Relaxed structures from a DFT study of these cases:
- an O vacancy with added Cl near the interface of amorphous HfO2 on amorphous SiO2
- an O vacancy near the interface of amorphous HfO2 on amorphous SiO2

They can include metastable forms and reference structures, such as a clean host or a free molecule. Learned potentials proposed many of the starting structures, and made any amorphous part.

A periodic cell (ClHf40O149Si35, net moment 1 μB), relaxed in r2SCAN:
225
Lattice="11 0 0 0 11 0 0 0 24.3671" pbc="T T T"
O 7.08 3.701 0.049
Si 8.038 2.384 0.164
Hf 8.078 7.357 0.151
Hf 3.369 10.755 0.228
O 1.242 3.269 0.568
O 0.874 8.723 0.589
O 7.073 1.264 0.891
Hf 4.374 7.595 0.899
O 9.348 2.808 1.065
Hf 10.639 4.6 1.157
O 6.288 8.011 1.189
O 1.688 0.261 1.282
O 9.11 8.713 1.384
Hf 7.321 10.108 1.433
Hf 10.87 10.383 1.394
O 8.739 5.853 1.52
O 4.047 0.894 1.865
O 3.549 9.303 1.853
O 9.058 0.144 1.966
Hf 2.282 2.099 2.074
O 0.66 5.871 2.298
O 4.186 3.381 2.507
O 3.467 6.699 2.465
Hf 5.701 1.96 2.68
O 0.201 1.405 2.921
O 7.407 3.03 2.941
O 5.937 10.811 2.902
O 0.229 9.095 3.018
Hf 9.272 1.888 3.101
O 9.834 4.109 3.233
Hf 7.917 4.975 3.214
Hf 1.669 7.599 3.235
O 7.582 9.067 3.229
O 1.55 3.464 3.408
Hf 9.386 8.229 3.392
Hf 3.815 10.462 3.5
O 5.992 5.502 3.636
Hf 4.017 5.072 3.669
O 2.597 1.005 3.914
O 8.185 0.631 4.306
Hf 0.382 4.959 4.36
O 8.397 6.629 4.367
O 2.842 8.757 4.405
O 10.947 7.072 4.453
O 5.364 1.732 4.603
O 2.202 5.971 4.579
Hf 6.835 10.031 4.771
Hf 1.139 1.958 4.974
O 9.995 2.3 5.221
O 4.842 10.156 5.17
O 3.906 3.906 5.336
O 9.25 9.07 5.304
O 0.32 0.097 5.534
O 7.604 4.366 5.454
O 6.236 8.128 5.473
O 4.476 6.295 5.582
Hf 6.527 6.179 5.723
O 1.284 3.871 5.826
O 10.119 5.211 6.047
Hf 9.199 0.273 6.064
Hf 4.186 8.383 6.097
Hf 9.812 7.224 6.223
Hf 4.495 2.215 6.318
O 2.481 1.673 6.575
Hf 8.98 3.513 6.597
Hf 2.754 5.188 6.587
O 8.094 1.697 7.033
O 2.887 9.723 7.037
O 8.037 6.734 7.069
O 0.391 8.156 7.134
Hf 0.971 10.143 7.125
O 4.991 0.538 7.458
O 3.127 7.053 7.47
O 5.833 2.961 7.69
Cl 7.69 9.856 7.67
O 5.029 8.828 7.909
O 10.259 10.975 7.866
O 3.359 3.77 7.962
O 1.171 5.566 7.956
O 0.05 2.951 8.069
O 5.779 5.806 8.089
Hf 6.635 1.137 8.501
Hf 1.925 2.247 8.518
O 8.754 4.192 8.516
O 1.755 0.221 8.687
Hf 1.568 7.44 8.782
Hf 3.79 10.464 8.833
Hf 7.725 6.078 8.986
Hf 10.826 4.615 9.19
O 9.745 6.485 9.226
Hf 5.036 4.066 9.312
Hf 4.8 7.444 9.294
O 3.646 1.579 9.475
O 3.048 8.586 9.57
O 0.27 8.966 9.607
O 8.419 1.237 9.723
O 6.842 7.655 9.806
O 5.854 10.626 9.808
Hf 9.953 10.775 9.793
O 3.741 5.823 9.941
O 6.054 2.329 10.143
O 6.833 4.724 10.246
O 1.437 3.582 10.261
O 1.014 6.291 10.471
Hf 8.011 3.056 10.625
O 8.925 9.242 10.692
O 0.018 0.957 10.858
O 9.899 3.771 10.906
Hf 10.312 7.663 10.889
Hf 6.897 9.403 11.035
O 4.013 3.703 11.141
O 4.962 8.374 11.239
O 3.642 10.656 11.291
Hf 4.212 1.685 11.437
Hf 2.566 5.102 11.466
Hf 0.312 2.623 11.833
O 8.886 6.605 11.897
Si 4.033 9.358 12.159
O 7.455 10.896 12.202
O 2.367 1.915 12.347
O 7.934 2.472 12.465
O 0.282 7.923 12.559
O 5.509 1.564 12.896
Si 7.08 1.211 13.048
O 0.988 4.354 12.953
O 3.404 5.951 13.043
O 7.165 8.197 12.955
O 2.857 8.689 13.039
Si 8.312 7.058 13.314
O 5.17 9.775 13.3
O 0.267 1.877 13.691
Si 1.804 1.429 13.823
O 1.924 10.863 14.006
Si 10.985 7.638 14.109
Si 6.082 8.712 14.114
O 9.594 4.19 14.248
O 7.638 5.879 14.184
O 9.377 7.818 14.283
Si 0.19 4.593 14.391
Si 4.258 6.082 14.395
O 5.271 7.369 14.427
Si 2.239 9.354 14.392
O 7.486 0.966 14.596
O 5.026 4.66 14.61
O 0.373 6.172 14.628
O 2.736 2.17 14.891
O 0.893 8.672 14.948
Si 8.361 4.78 15.143
O 6.972 9.435 15.255
O 3.342 9.32 15.573
O 7.184 3.823 15.748
Si 7.642 10.869 15.744
O 0.668 3.888 15.763
O 3.425 6.311 15.786
Si 5.567 3.933 15.962
O 4.906 2.474 16.247
O 9.184 10.861 16.28
Si 3.359 2.021 16.373
O 9.107 5.465 16.403
O 0.274 1.448 16.812
O 3.076 0.539 16.921
O 6.801 0.308 17.045
Si 0.858 2.967 17.07
Si 3.335 9.965 17.054
O 5.043 4.831 17.229
Si 4.192 6.224 17.22
O 2.458 2.955 17.346
Si 9.998 0.653 17.448
O 5.326 7.361 17.43
O 4.753 9.846 17.735
Si 8.933 5.728 17.979
O 2.346 9.113 18.004
O 9.128 1.806 18.22
O 7.641 6.597 18.229
Si 6.155 10.402 18.193
O 0.124 3.497 18.418
O 3.109 6.52 18.386
O 10.216 6.529 18.525
O 7.014 9.072 18.54
Si 6.445 7.554 18.584
O 10.414 10.605 18.618
O 8.681 4.342 18.763
Si 9.668 3.108 19.036
Si 2.597 7.914 19.076
O 5.973 0.298 19.502
O 1.214 7.621 19.788
Si 10.675 7.228 19.901
O 5.896 7.144 20.054
Si 9.909 10.207 20.112
O 3.643 8.415 20.225
O 9.859 8.596 20.221
O 8.434 10.788 20.409
Si 7.033 0.534 20.678
O 9.7 2.867 20.651
O 7.224 2.12 20.801
O 10.492 6.166 21.117
Si 4.73 7.574 21.093
O 10.916 10.873 21.199
Si 8.395 2.869 21.619
O 3.951 6.29 21.698
O 7.856 4.343 21.987
O 6.364 10.981 22.027
O 5.44 8.502 22.239
Si 0.457 0.32 22.649
O 1.022 1.859 22.603
O 5.241 4.237 22.64
O 1.069 7.495 22.646
Si 10.692 6.579 22.675
O 2.628 4.108 22.771
Si 3.909 5.143 22.861
O 8.6 2.061 23.026
Si 6.177 9.732 22.998
O 1.765 10.276 22.959
Si 6.728 4.642 23.125
O 9.46 7.466 23.152
Si 2.007 2.798 23.512
O 6.818 6.172 23.543
Si 1.639 8.674 23.558
O 10.789 5.329 23.712
O 3.24 8.612 23.84
O 7.556 9.345 23.763
O 10.486 0.022 23.876
O 3.139 1.798 24.106
O 3.969 5.912 24.273
O 5.325 10.277 24.282

A periodic cell (ClHf40O149Si35, charge -1), relaxed in r2SCAN:
225
Lattice="11 0 0 0 11 0 0 0 24.3671" pbc="T T T"
O 7.087 3.71 0.033
Si 8.043 2.391 0.159
Hf 8.088 7.362 0.163
Hf 3.371 10.764 0.214
O 1.26 3.258 0.554
O 0.873 8.72 0.577
O 7.068 1.275 0.872
Hf 4.374 7.6 0.909
O 9.356 2.815 1.049
O 1.681 0.267 1.245
Hf 10.646 4.599 1.161
O 6.292 8.004 1.197
O 9.121 8.704 1.395
Hf 7.333 10.121 1.448
Hf 10.869 10.378 1.392
O 8.74 5.83 1.484
O 4.024 0.909 1.849
O 3.547 9.305 1.843
O 9.065 0.16 1.933
Hf 2.258 2.092 2.086
O 0.668 5.87 2.297
O 4.175 3.387 2.506
O 3.466 6.698 2.466
Hf 5.695 1.965 2.662
O 0.208 1.394 2.893
O 7.407 3.032 2.917
O 5.918 10.84 2.863
O 0.238 9.094 3.019
Hf 9.282 1.894 3.108
O 9.833 4.129 3.209
Hf 7.917 4.973 3.188
Hf 1.663 7.588 3.248
O 7.613 9.121 3.243
O 1.531 3.459 3.407
Hf 9.384 8.255 3.436
Hf 3.808 10.461 3.493
O 5.993 5.513 3.609
Hf 4.022 5.072 3.675
O 2.588 0.999 3.909
O 8.214 0.647 4.282
O 8.378 6.635 4.339
Hf 0.377 4.946 4.376
O 2.845 8.749 4.402
O 10.953 7.059 4.468
O 5.372 1.731 4.588
O 2.207 5.96 4.584
Hf 6.776 10.084 4.776
Hf 1.119 1.946 4.979
O 10.008 2.375 5.177
O 4.785 10.196 5.196
O 3.924 3.904 5.345
O 7.601 4.372 5.44
O 9.286 9.028 5.358
O 0.297 0.109 5.493
O 6.244 8.176 5.501
O 4.496 6.308 5.569
Hf 6.552 6.212 5.682
O 1.301 3.871 5.834
O 10.117 5.209 6.049
Hf 9.072 0.24 6.116
Hf 4.194 8.394 6.113
Hf 4.5 2.191 6.309
Hf 9.838 7.231 6.258
O 2.475 1.656 6.569
Hf 8.985 3.514 6.582
Hf 2.764 5.184 6.592
O 8.097 1.714 7.077
O 8.035 6.727 7.062
O 0.408 8.18 7.146
O 2.882 9.69 7.067
Hf 0.968 10.175 7.074
O 4.963 0.528 7.487
O 3.149 7.045 7.483
O 5.819 2.944 7.688
O 10.309 0.006 7.861
O 1.163 5.588 7.938
O 5.05 8.826 7.929
O 3.348 3.767 7.97
Cl 7.862 9.795 8.031
O 0.059 2.965 8.064
O 5.77 5.798 8.109
Hf 6.628 1.114 8.505
Hf 1.918 2.235 8.513
O 8.764 4.198 8.514
O 1.768 0.212 8.678
Hf 1.575 7.457 8.777
Hf 3.776 10.459 8.853
Hf 7.722 6.057 8.975
Hf 10.831 4.623 9.182
O 9.742 6.495 9.222
Hf 5.035 4.056 9.31
Hf 4.807 7.437 9.307
O 3.629 1.583 9.49
O 3.057 8.573 9.597
O 0.266 8.952 9.632
O 8.414 1.246 9.749
O 6.845 7.616 9.842
O 5.805 10.652 9.839
Hf 9.942 10.737 9.773
O 3.748 5.816 9.957
O 6.047 2.323 10.143
O 6.833 4.708 10.243
O 1.438 3.58 10.262
O 1.022 6.274 10.452
Hf 8.016 3.046 10.625
O 0.004 0.956 10.824
O 8.981 9.234 10.822
O 9.903 3.77 10.905
Hf 10.319 7.641 10.905
Hf 6.928 9.409 10.984
O 4.012 3.696 11.151
O 4.984 8.4 11.256
O 3.619 10.66 11.325
Hf 4.222 1.677 11.434
Hf 2.564 5.094 11.459
Hf 0.312 2.606 11.811
O 8.889 6.573 11.904
Si 4.042 9.366 12.178
O 7.398 10.884 12.209
O 2.367 1.908 12.344
O 7.934 2.458 12.47
O 0.324 7.835 12.57
O 5.5 1.584 12.922
O 7.165 8.197 12.947
O 0.974 4.345 12.959
O 3.394 5.944 13.049
O 2.859 8.678 13.044
Si 7.066 1.209 13.052
Si 8.308 7.056 13.305
O 5.141 9.78 13.354
O 0.262 1.861 13.679
Si 1.8 1.418 13.812
O 1.92 10.853 14.02
Si 10.991 7.603 14.115
Si 6.085 8.706 14.106
O 7.631 5.884 14.189
O 9.582 4.18 14.261
O 9.384 7.809 14.27
Si 0.18 4.573 14.393
Si 4.257 6.08 14.391
O 5.277 7.359 14.424
Si 2.235 9.34 14.392
O 7.487 0.955 14.598
O 5.022 4.656 14.612
O 0.362 6.147 14.675
O 2.728 2.158 14.89
O 0.888 8.655 14.946
Si 8.351 4.784 15.144
O 6.981 9.415 15.257
O 3.326 9.301 15.585
Si 7.639 10.853 15.739
O 7.18 3.822 15.753
O 0.655 3.856 15.764
O 3.432 6.311 15.789
Si 5.563 3.928 15.96
O 4.905 2.468 16.242
O 9.179 10.844 16.282
Si 3.36 2.011 16.364
O 9.087 5.479 16.406
O 0.28 1.42 16.816
O 3.093 0.531 16.923
O 6.793 0.293 17.039
Si 0.859 2.942 17.069
Si 3.333 9.955 17.058
O 5.037 4.818 17.233
Si 4.204 6.223 17.217
O 2.459 2.94 17.344
Si 9.998 0.631 17.447
O 5.36 7.34 17.417
O 4.751 9.82 17.742
Si 8.939 5.717 17.985
O 2.338 9.122 18.02
O 9.13 1.786 18.219
Si 6.152 10.389 18.191
O 7.663 6.591 18.286
O 0.13 3.471 18.42
O 3.13 6.536 18.387
O 10.234 6.505 18.528
O 7.019 9.065 18.54
Si 6.453 7.547 18.593
O 10.414 10.582 18.613
O 8.687 4.32 18.749
Si 9.672 3.088 19.033
Si 2.6 7.92 19.085
O 5.973 0.287 19.5
O 1.219 7.606 19.788
Si 10.68 7.212 19.904
O 5.879 7.145 20.053
Si 9.911 10.192 20.111
O 3.638 8.427 20.237
O 9.862 8.581 20.216
O 8.434 10.773 20.401
O 9.701 2.858 20.647
Si 7.037 0.525 20.675
O 7.23 2.111 20.786
O 10.495 6.155 21.121
Si 4.725 7.581 21.103
O 10.917 10.866 21.189
Si 8.393 2.866 21.613
O 3.943 6.297 21.699
O 7.854 4.342 21.967
O 6.372 10.978 22.025
O 5.45 8.507 22.235
Si 0.458 0.313 22.644
O 1.015 1.857 22.592
O 5.247 4.25 22.628
O 1.073 7.495 22.635
Si 10.698 6.577 22.68
O 2.632 4.107 22.76
Si 3.909 5.146 22.863
O 1.768 10.269 22.941
O 8.598 2.062 23.017
Si 6.186 9.733 23.006
Si 6.735 4.655 23.114
O 9.465 7.464 23.151
Si 2.017 2.788 23.496
O 6.83 6.185 23.523
Si 1.644 8.672 23.552
O 10.806 5.327 23.709
O 3.244 8.607 23.831
O 7.563 9.347 23.768
O 10.483 0.006 23.862
O 3.162 1.777 24.035
O 3.974 5.914 24.273
O 5.325 10.276 24.278

A periodic cell (ClHf40O149Si35, charge +1), relaxed in r2SCAN:
225
Lattice="11 0 0 0 11 0 0 0 24.3671" pbc="T T T"
O 7.066 3.62 0.134
Si 8.048 2.315 0.22
Hf 8.042 7.314 0.192
Hf 3.349 10.739 0.205
O 1.237 3.253 0.571
Hf 4.362 7.568 0.838
O 0.919 8.699 0.758
O 7.064 1.192 0.918
O 9.348 2.704 1.153
Hf 10.596 4.534 1.154
O 6.263 8.033 1.219
O 1.696 0.288 1.35
O 8.723 5.747 1.49
O 9.032 8.651 1.461
Hf 7.271 10.044 1.454
Hf 10.868 10.444 1.544
O 4.048 0.886 1.845
O 3.575 9.297 1.798
O 8.975 0.071 2.117
Hf 2.344 2.144 2.051
O 0.627 5.805 2.282
O 3.427 6.696 2.402
O 4.148 3.375 2.491
Hf 5.669 1.943 2.661
O 5.883 10.791 2.921
O 7.383 2.967 2.998
O 0.073 1.167 3.084
Hf 1.581 7.567 3.143
O 0.181 9.106 3.096
Hf 9.206 1.806 3.22
Hf 7.908 4.937 3.199
O 9.787 4.042 3.285
O 7.505 9.075 3.328
O 1.417 3.361 3.374
Hf 9.329 8.273 3.486
Hf 3.711 10.436 3.451
Hf 4.02 5.123 3.627
O 5.987 5.502 3.587
O 2.576 1.024 3.905
Hf 0.366 4.9 4.338
O 8.333 6.624 4.33
O 2.782 8.715 4.331
O 10.893 7.016 4.411
O 2.171 5.935 4.526
O 8.168 0.5 4.576
O 5.4 1.706 4.596
Hf 6.663 10.074 4.775
Hf 1.14 1.88 5.038
O 4.684 10.186 5.158
O 9.965 2.24 5.29
O 3.902 3.901 5.269
O 6.119 8.172 5.428
O 9.366 9.065 5.412
O 7.56 4.381 5.469
O 4.446 6.301 5.49
Hf 6.515 6.23 5.667
O 1.288 3.815 5.798
O 0.355 0.144 5.984
O 10.132 5.168 6.059
Hf 4.052 8.394 6.058
Hf 9.337 0.308 6.224
Hf 9.898 7.195 6.248
Hf 4.508 2.245 6.285
Hf 2.763 5.157 6.517
O 2.543 1.702 6.584
Hf 8.933 3.55 6.61
O 8.041 6.798 7.008
O 8.144 1.731 7.111
O 0.5 7.965 7.148
O 2.741 9.685 7.104
Cl 7.422 9.99 7.274
O 3.209 6.992 7.448
O 4.975 0.589 7.452
Hf 0.821 9.979 7.614
O 5.854 3.022 7.657
O 3.406 3.785 7.923
O 4.985 8.884 7.85
O 1.243 5.445 7.956
O 5.799 5.852 8.019
O 0.048 2.896 8.094
O 9.986 10.787 8.181
Hf 6.599 1.258 8.492
Hf 1.961 2.269 8.502
O 8.726 4.232 8.536
O 1.776 0.271 8.819
Hf 1.712 7.273 8.825
Hf 3.794 10.47 8.803
Hf 7.766 6.161 8.911
O 9.788 6.487 9.147
Hf 10.843 4.586 9.184
Hf 4.828 7.458 9.206
Hf 5.022 4.137 9.276
O 3.713 1.607 9.461
O 0.471 8.813 9.5
O 3.116 8.576 9.566
O 8.359 1.544 9.688
O 6.877 7.761 9.683
O 6.007 10.645 9.786
O 3.674 5.872 9.886
Hf 9.531 0.021 10.128
O 6.055 2.466 10.136
O 6.782 4.907 10.236
O 1.466 3.529 10.26
O 1.004 6.183 10.478
Hf 7.981 3.299 10.647
O 8.941 9.122 10.584
Hf 10.404 7.664 10.82
O 9.941 3.794 10.909
O 10.955 0.896 11.007
Hf 6.901 9.332 11.032
O 4.049 3.747 11.133
O 5.008 8.309 11.179
O 3.741 10.649 11.223
Hf 4.266 1.711 11.402
Hf 2.578 5.085 11.486
Hf 0.342 2.626 11.85
O 9.015 6.537 11.848
O 7.871 10.985 11.874
Si 4.13 9.35 12.09
O 2.428 1.913 12.341
O 8.004 2.551 12.444
O 0.387 7.936 12.496
O 5.69 1.385 12.713
Si 7.283 1.164 12.874
O 7.302 8.146 12.892
O 1.047 4.333 12.959
O 3.425 5.967 13.029
O 3.013 8.735 13.062
O 5.428 9.748 13.095
Si 8.446 7.004 13.263
O 0.333 1.888 13.711
Si 1.873 1.449 13.83
Si 0.104 7.636 14.05
Si 6.21 8.655 14.04
O 2.022 10.885 14.017
O 7.716 5.868 14.145
O 9.659 4.195 14.248
O 9.492 7.794 14.222
O 5.326 7.369 14.337
O 7.672 0.783 14.395
Si 0.253 4.592 14.406
Si 4.3 6.089 14.369
Si 2.352 9.382 14.404
O 5.062 4.666 14.588
O 0.476 6.173 14.59
O 2.792 2.212 14.895
O 1.002 8.668 14.902
Si 8.411 4.774 15.135
O 7.079 9.348 15.202
O 3.441 9.348 15.597
O 7.221 3.817 15.714
Si 7.711 10.811 15.665
O 0.701 3.903 15.793
O 3.488 6.356 15.759
Si 5.607 3.957 15.954
O 4.928 2.514 16.271
O 9.194 10.848 16.335
Si 3.383 2.049 16.392
O 9.131 5.47 16.4
O 6.726 0.295 16.841
O 0.271 1.461 16.838
O 3.1 0.556 16.91
Si 0.865 2.975 17.105
Si 3.367 9.987 17.088
O 5.111 4.888 17.204
Si 4.25 6.276 17.198
O 2.467 2.959 17.373
O 5.375 7.425 17.391
Si 10.008 0.66 17.494
O 4.745 9.892 17.852
Si 8.948 5.742 17.977
O 2.359 9.12 18.007
Si 6.193 10.469 18.111
O 7.683 6.654 18.213
O 9.118 1.808 18.254
O 0.114 3.501 18.446
O 3.165 6.551 18.366
O 10.246 6.511 18.533
Si 6.492 7.63 18.548
O 7.07 9.147 18.461
O 10.452 10.632 18.671
O 8.667 4.357 18.758
Si 9.65 3.123 19.06
Si 2.618 7.919 19.083
O 6.114 0.449 19.364
O 1.24 7.596 19.794
Si 10.698 7.213 19.908
O 5.936 7.238 20.022
Si 9.923 10.194 20.148
O 9.878 8.581 20.221
O 3.642 8.399 20.26
O 8.457 10.789 20.434
Si 7.052 0.532 20.654
O 9.667 2.897 20.678
O 7.206 2.103 20.924
O 10.505 6.152 21.126
Si 4.749 7.539 21.083
O 10.884 10.824 21.294
O 4.013 6.2 21.628
Si 8.394 2.87 21.688
O 6.297 10.842 21.892
O 7.842 4.333 22.095
O 5.429 8.388 22.312
Si 0.389 0.293 22.745
O 0.96 1.827 22.654
O 2.597 4.069 22.729
O 5.217 4.159 22.717
Si 10.64 6.534 22.695
O 0.979 7.499 22.747
Si 3.89 5.095 22.829
Si 6.162 9.681 22.974
O 8.643 2.05 23.086
O 1.696 10.255 23.071
Si 6.691 4.58 23.225
O 9.375 7.384 23.156
Si 1.979 2.779 23.502
O 10.75 5.269 23.714
O 6.725 6.101 23.694
Si 1.586 8.648 23.665
O 3.202 8.588 23.827
O 7.532 9.324 23.774
O 10.444 10.998 23.999
O 3.119 1.79 24.105
O 3.887 5.898 24.223
O 5.293 10.284 24.221

A periodic cell (ClHf40O149Si35, charge +2, net moment 1 μB), relaxed in HSE06:
225
Lattice="11 0 0 0 11 0 0 0 24.3671" pbc="T T T"
O 7.019 3.637 0.091
Hf 8.033 7.315 0.125
Si 7.995 2.336 0.172
Hf 3.331 10.727 0.195
O 1.18 3.241 0.558
O 0.849 8.692 0.624
Hf 4.347 7.563 0.845
O 7.049 1.211 0.922
O 9.298 2.759 1.092
Hf 10.585 4.574 1.115
O 6.252 8.009 1.183
O 1.683 0.203 1.331
O 9.035 8.676 1.389
Hf 7.261 10.043 1.407
Hf 10.84 10.375 1.407
O 8.725 5.795 1.5
O 3.509 9.261 1.827
O 4.006 0.878 1.852
Hf 2.243 2.08 2.034
O 9.002 0.076 2.05
O 0.64 5.823 2.276
O 3.446 6.681 2.438
O 4.16 3.36 2.504
Hf 5.646 1.942 2.674
O 0.142 1.342 2.916
O 5.843 10.765 2.89
O 7.383 2.962 2.988
O 0.185 9.07 3.011
Hf 9.229 1.83 3.098
Hf 1.603 7.553 3.14
O 9.812 4.062 3.241
Hf 7.913 4.918 3.186
O 7.505 9.048 3.249
O 1.506 3.412 3.406
Hf 9.331 8.231 3.39
Hf 3.701 10.442 3.439
Hf 4.012 5.069 3.638
O 5.992 5.46 3.611
O 2.558 1.006 3.903
Hf 0.38 4.931 4.321
O 8.325 6.624 4.327
O 10.896 7.034 4.391
O 2.756 8.711 4.394
O 8.12 0.5 4.46
O 5.358 1.678 4.612
O 2.187 5.948 4.551
Hf 6.653 10.046 4.686
Hf 1.162 1.953 4.989
O 9.996 2.221 5.205
O 4.678 10.153 5.153
O 3.884 3.871 5.304
O 9.315 9.065 5.293
O 6.083 8.138 5.371
O 7.625 4.374 5.459
O 4.482 6.25 5.534
Hf 6.562 6.2 5.633
O 0.375 0.119 5.719
O 1.282 3.851 5.821
Hf 9.343 0.263 6.033
O 10.145 5.214 6.027
Hf 4.057 8.333 5.976
Hf 9.864 7.23 6.208
Hf 4.491 2.222 6.324
Hf 2.769 5.15 6.549
O 2.484 1.664 6.626
Hf 9.026 3.533 6.594
O 8.042 6.775 7.03
O 8.24 1.675 7.058
O 0.486 8.032 7.111
Cl 7.289 9.93 7.188
O 2.866 9.727 7.301
Hf 0.909 10.06 7.316
O 3.172 7.042 7.392
O 4.978 0.602 7.545
O 5.911 2.976 7.635
O 9.907 10.43 7.787
O 5.062 8.783 7.872
O 10.995 3.014 8.037
O 3.436 3.741 7.95
O 1.266 5.511 7.997
O 5.814 5.83 8.159
Hf 6.728 1.191 8.439
Hf 1.857 2.3 8.508
O 8.773 4.241 8.483
O 1.026 0.463 8.759
Hf 1.709 7.384 8.77
Hf 7.807 6.081 8.95
Hf 4.02 10.469 8.988
Hf 10.834 4.644 9.216
O 9.816 6.519 9.201
Hf 5.1 4.092 9.273
Hf 4.938 7.38 9.449
O 3.414 1.379 9.527
O 0.498 8.945 9.527
O 3.276 8.549 9.558
O 8.484 1.262 9.682
O 6.018 10.534 9.694
O 6.963 7.701 9.766
Hf 10.12 10.917 9.765
O 3.79 5.849 9.962
O 6.031 2.306 10.081
O 6.884 4.728 10.239
O 1.398 3.573 10.272
O 1.087 6.294 10.474
O 9.1 9.355 10.617
Hf 8.01 3.049 10.668
O 9.873 3.801 10.914
Hf 10.435 7.721 10.857
O 4.004 3.694 11.048
Hf 7.087 9.407 11.049
O 10.88 0.973 11.172
O 5.126 8.377 11.318
O 3.849 10.627 11.29
Hf 4.161 1.719 11.476
Hf 2.586 5.104 11.516
O 8.947 6.715 11.807
Hf 0.285 2.693 11.935
Si 4.187 9.358 12.24
O 7.415 10.958 12.164
O 2.365 1.955 12.392
O 7.887 2.503 12.5
O 0.362 7.893 12.547
O 5.477 1.593 12.898
O 1.071 4.409 12.989
O 3.51 5.963 13.02
O 7.27 8.248 12.957
O 2.936 8.739 13.035
Si 7.044 1.232 13.08
Si 8.396 7.068 13.265
O 5.256 9.789 13.409
O 0.316 2.009 13.811
Si 1.818 1.461 13.887
O 1.869 10.882 13.922
O 7.72 5.851 14.066
Si 0.06 7.63 14.107
O 9.454 7.791 14.25
Si 6.198 8.711 14.162
O 9.683 4.215 14.262
Si 4.352 6.089 14.394
O 5.393 7.356 14.417
Si 2.259 9.408 14.369
Si 0.272 4.61 14.46
O 7.47 0.936 14.599
O 5.077 4.651 14.6
O 0.465 6.189 14.663
O 2.809 2.11 14.946
O 0.935 8.695 14.922
Si 8.411 4.805 15.111
O 7.112 9.409 15.287
O 3.338 9.43 15.552
O 7.239 3.846 15.71
O 0.731 3.928 15.84
O 3.514 6.345 15.767
Si 7.733 10.869 15.764
Si 5.625 3.933 15.957
O 9.286 10.93 16.238
O 4.977 2.473 16.253
Si 3.434 2.027 16.436
O 9.097 5.551 16.362
O 0.366 1.471 16.859
O 3.148 0.572 17.041
O 6.925 0.275 17.086
Si 0.938 2.988 17.141
Si 3.384 9.991 17.063
O 5.086 4.825 17.212
Si 4.24 6.218 17.221
O 2.541 2.994 17.376
Si 10.07 0.68 17.456
O 5.381 7.328 17.48
O 4.849 9.812 17.608
Si 8.981 5.751 17.954
O 2.419 9.116 18.008
O 9.198 1.823 18.227
Si 6.2 10.372 18.188
O 7.704 6.601 18.298
O 3.126 6.509 18.355
O 0.204 3.487 18.497
O 10.28 6.538 18.481
Si 6.484 7.526 18.641
O 7.025 9.049 18.613
O 10.432 10.604 18.615
O 8.755 4.347 18.702
Si 9.718 3.121 19.053
Si 2.63 7.899 19.061
O 5.951 0.284 19.476
O 1.246 7.628 19.779
Si 10.707 7.231 19.866
O 5.929 7.095 20.102
Si 9.896 10.194 20.091
O 3.68 8.373 20.216
O 9.876 8.586 20.194
O 8.421 10.777 20.381
Si 7.011 0.502 20.653
O 9.657 2.892 20.67
O 7.19 2.083 20.823
O 10.499 6.162 21.078
Si 4.732 7.515 21.097
O 10.87 10.847 21.219
Si 8.351 2.85 21.627
O 3.937 6.235 21.684
O 7.793 4.307 22.032
O 6.338 10.908 21.986
O 5.405 8.426 22.287
O 0.974 1.834 22.601
Si 10.649 6.551 22.638
Si 0.405 0.301 22.655
O 5.18 4.175 22.683
O 1.004 7.491 22.663
O 2.574 4.076 22.763
Si 3.859 5.102 22.85
O 8.564 2.041 23.041
Si 6.143 9.688 22.978
O 1.709 10.259 22.992
O 9.393 7.401 23.12
Si 6.662 4.581 23.165
Si 1.947 2.778 23.497
O 6.739 6.101 23.622
Si 1.584 8.654 23.573
O 10.752 5.306 23.688
O 3.188 8.599 23.832
O 7.517 9.31 23.76
O 10.455 0.016 23.907
O 3.059 1.781 24.139
O 3.893 5.886 24.256
O 5.289 10.255 24.259
